DFT-PBEsol predicts that In2Ga2BAs5 [Cm, #8] has an energy of formation of -0.09 eV per atom.
DFT (LDA) gives Cd5SeTe4 [I-4, #82] (remark: doubtful: it includes the strain energy of another functional's geometry) an energy of formation of -0.37 eV per atom.
PET-OMat-S+D3(BJ) (machine-learned potential) gives InSiS3 [C2/m, #12] an energy of formation of -0.65 eV per atom.
SOGGA11 predicts that Co3NiAg2Al15 [Cm, #8] (remark: doubtful: it includes the strain energy of another functional's geometry) has an energy of formation of -0.13 eV per atom.